Simulation summary

[PBE0] Hf2ZrTiO8 (P-4m2), +1.6% biaxial strain in the (001) plane: calculated smallest direct gap = 4.754 eV
[DFT (PBEsol)] InAl5N6 (R3): calculated smallest direct gap = 2.899 eV
[DFT-LDA] tetragonal TiPbO3 (P4mm): calculated smallest direct gap = 1.997 eV
[SCAN] PbSnBr4 (P2/m): calculated smallest direct gap = 2.419 eV
[PBE+D3(BJ)] Sn3TiS3Se5 (P3m1), (0001) plane strained biaxially by +0.5%: calculated smallest direct gap = 0.392 eV
[LAK] PbTi2SiO6 (P4mm): calculated smallest direct gap = 1.176 eV
[HSE06 hybrid DFT] CdHgSSe (P3m1), +0.8% uniaxial strain along [0001]: calculated smallest direct gap = 0.494 eV
[PBE0@PBE] AlB5N4P2 (Cm), under 4 GPa: calculated smallest direct gap = 3.013 eV
[GW (G0W0@PBE)] NaBr (Fm-3m), using the NaCl cell parameters: calculated smallest direct gap = 7.266 eV; vs experiment: unstrained NaBr (rock salt, Fm-3m): band gap = 7.1 eV (mostly low-temperature values)
[HSE06@PBE] rock-salt GaN (Fm-3m): calculated smallest direct gap = 3.425 eV; vs experiment: GaN (P63mc): band gap = 3.4 eV (bulk)
[vdW-DF-cx] ZrSeTe, two-dimensional crystal, under an in-plane biaxial strain of +3% (remark: doubtful: the gap is so narrow that the bands may be crossed or inverted): calculated smallest direct gap = 0.497 eV
[GW (G0W0@PBE)] WSnO5 (Pm), (001) plane strained biaxially by +1.6%: calculated smallest direct gap = 2.337 eV
[mBJ] Li4ClI3 (Cm), at 0.5 GPa: calculated smallest direct gap = 5.994 eV
[HSE06@PBE] Al2GaIn3N6 (P3m1): calculated smallest direct gap = 1.316 eV
[DFT (PBE)] Bi2TaSbO8 (Cm): calculated smallest direct gap = 3.104 eV
[HSE06+D3(BJ)] GeSSe, two-dimensional crystal, under an in-plane biaxial strain of +2%: calculated smallest direct gap = 1.450 eV
[DFT (PBE)] ordered MgSe0.25Te0.75 (Cm), (001) plane strained biaxially by +1.5%: calculated smallest direct gap = 1.941 eV
[HSE06 hybrid DFT] AuSbS2 (C2/c): calculated smallest direct gap = 2.355 eV
[PW91] matlockite-type SrFCl (P4/nmm): calculated smallest direct gap = 5.931 eV
[HSE06 hybrid DFT] ordered Si0.5Ge0.5O2 (P2_1), (001) plane strained biaxially by +1.5%: calculated smallest direct gap = 6.196 eV
[GW (G0W0@PBE)] GaInO3 (R3c): calculated smallest direct gap = 3.212 eV; vs experiment: GaInO3 (β-Ga2O3 type, C2/m): band gap = 3.3 eV (approximate)
[GLLB-SC] defect chalcopyrite Ga2HgSe4, (110) plane strained biaxially by -3%: calculated smallest direct gap = 1.647 eV; vs experiment: unstrained Ga2HgSe4 (thiogallate, I-4): smallest direct gap = 1.95 eV (300 K, optical)
[HSE06@PBE] Ba6SiGeO10 (I-42m): calculated smallest direct gap = 4.928 eV
[HSE06 hybrid DFT] BiMn2Cl (P-6m2): calculated smallest direct gap = 0.291 eV, largest spin moment on one atom = 4.383 μB
[HSE06@PBE] Ga3PAs2 (P3m1), sheared by +1.12% between the [1-100] and [0001] axes: calculated smallest direct gap = 1.598 eV
[HSE06@PBE] RuO4 (C2/c), under 2 GPa: calculated smallest direct gap = 3.664 eV
[DFT (PBEsol)] hexagonal La2O3 (P-3m1): calculated smallest direct gap = 3.882 eV; vs experiment: La2O3 (C-form, Ia-3): optical gap = 5.6 eV (film, onset of strong absorption, UV absorption edge)
[PBE0] PbFCl-type BaFI: calculated smallest direct gap = 5.608 eV
[WC] GaSc2N3 (I4/mmm): calculated smallest direct gap = 0.403 eV
[HSE06 hybrid DFT] Mg2AsF (R3m): calculated smallest direct gap = 1.770 eV
[PBE0@PBE] Ge4S3Se5 (C2), +2% biaxial strain in the (001) plane, other dimensions held: calculated smallest direct gap = 3.453 eV
[PBE+D3(BJ)] MoWSe3Te (P3m1), -0.75% uniaxial deformation along [1-100]: calculated smallest direct gap = 1.009 eV